| Formula | Space group | System | Functional | Remark | Result | measured |
|---|---|---|---|---|---|---|
| NaHF2 | R-3m | - | r2SCAN+D4 | - | direction-averaged optical dielectric constant 1.696; n_avg (long-wavelength limit, mean over directions) 1.302; signed birefringence (n_ε − n_ω) 0.072 | refractive index = 1.33 (single crystal, at 589 nm, along c) |
| HfAuAl | P63/mmc | - | DFT-LDA | doubtful: it includes the strain energy of another functional's geometry | relative total energy (F-43m phase taken as zero) -18.52 meV per atom | - |
| ordered Hf0.5Zr0.5Mo2 | F-43m | on the lattice of HfZrCo4 | GGA-PBEsol | - | N(E) within ~0.2 eV of E_F 0.598 states/eV per atom | - |
| Na2YScSe4 | P2/m | - | GGA-PBEsol | - | computed band gap 1.38 eV | - |